Computed values

1. LuSiO [R-3m]: MS1 average electron effective mass 0.89 m_0
2. delafossite ScCuO2 [R-3m], +1.5% biaxial strain in the (0001) plane: r²SCAN-L average electron effective mass 0.75 m_0